DFT results

- tetragonal IrCo2Fe (space group P4/mmm): DFT (r2SCAN) Fermi-level density of states 0.70 per eV per atom
- HfNi2Ga5 (space group I4/mmm): DFT (r2SCAN) 4p-projected electron count per Ga site in the occupied bands 2.2, occupied Ga 4p band center relative to the Fermi level -4.42 eV
- orthorhombic GaPd6Sc5 (space group Immm): DFT (r2SCAN) Bader partial charge averaged over Sc sites 1.61 e, Bader partial charge averaged over Pd sites -1.36 e, Bader partial charge averaged over Ga sites 0.11 e
- hexagonal Ga2MnY6 (space group P-62m): DFT (r2SCAN) Mn magnetic moment 3.97 μB, Ga magnetic moment 0.07 μB